Al2AgCuO4 in No. 82 by BLYP (remark: doubtful: the cell and its end members may not have kept one structure) => energy of mixing from AgAlO2 and CuAlO2 in the I-42d structure 23.54 meV/atom